First-principles data

With LDA, we obtain for a sheet of NbMoS4 [Cm] (1 layer) a cleaving energy of 0.3 J/m^2.
With SevenNet-0+D3(BJ) (machine-learned potential), we obtain for Zn2HgS3 [Pmm2, orthorhombic] a G_VRH of 21.90 GPa, an E_VRH of 59.34 GPa and a Poisson's ratio (Voigt–Reuss–Hill average) of 0.354.
With PET-MAD-S 1.6 (machine-learned potential), we obtain for AgTeCl6 [Fm-3m] a B_0 of 33 GPa.
With PET-OMAD-S (machine-learned potential), we obtain for Sn substituting for Al (site 3 of 3) in In2Al5Sb7 [I-4m2] (1 in 10) a substitution energy of 0.5 eV.
With r2SCAN+SOC, we obtain for AgAu4Nb [P4/mmm, tetragonal] a density of states within about 0.2 eV of the Fermi energy of 0.475 states/eV per atom.
Calculations on GaCoRhFe [F-43m, cubic] with optPBE-vdW yield a magnetic moment of 1.2 μB per atom.
Calculations on a (10-10)-oriented surface of Sn2Pb2SeTe3 [R-3m, rhombohedral] (6.4 Å film) with HSE06 yield an E_vac − E_VBM of 4.7 eV.
With rev-vdW-DF2, we obtain for the (100) surface of CaScTiPt2 [I-4m2] (6.6 Å film) a density of states within about 0.2 eV of the Fermi energy of 1.136 states/eV per atom.
With rVV10, we obtain for GeTiSe3 [R-3, rhombohedral] an average volume per atom of 24 Å^3/atom.
With LDA, we obtain for a (110)-oriented surface of ZnRhScMg [F-43m, cubic] (11.3 Å film) (remark: doubtful: it includes the strain energy of another functional's geometry) an E_surf of 1.6 J/m^2.
Calculations on a neutral Zn vacancy (site 4 of 4) in Zn2SSe [Pmc21] (32-atom cell, from the pure elements) with PBEsol+D3(BJ) (remark: doubtful: it includes the strain energy of another functional's geometry) yield a defect formation enthalpy ΔH_f of 3.7 eV.
With r2SCAN+SOC, we obtain for a (0001)-oriented surface of Fe [R-3m, rhombohedral] (7.7 Å film) (remark: doubtful: it includes the strain energy of another functional's geometry) an E_surf of 0.9 J/m^2. When Fe (phase not stated) is measured, the mean surface energy is 1.915 J/m² (at high temperature, zero creep).
Calculations on SnPb4SeTe4 [I4mm, tetragonal] with HISS yield a calculated E_g^dir of 0.644 eV.
With OFR2, we obtain for Cd_Ag in Ag2Pd9Mo [P4/mmm, tetragonal] (1 in 4) a substitution energy of -0.9 eV.
With HSE12, we obtain for Vac_Ga⁰ (site 2 of 3) in Al3Ga3PAs5 [P1, triclinic] (24-atom cell) (remark: doubtful: the moment doesn't fit the electron count, so bands are partly filled on this k-mesh) a calculated max. energy gap near E_F of 0.971 eV, a calculated E_gap (HOMO-LUMO) of 0.000 eV, a total spin magnetic moment of the cell of 1.5 μB and a largest local magnetic moment (spin contribution) of 0.347 μB.
Calculations on a (110)-oriented surface of SnTiS3Se [Imm2, orthorhombic] (15.1 Å film) with HSE06 yield a calculated E_g^dir of 1.174 eV.